First-principles data

[r2SCAN] NbScMg2O6 (R3, rhombohedral): density = 4.26 g/cm³, energy above competing phases = 21 meV/atom, cohesive energy = 6.29 eV/atom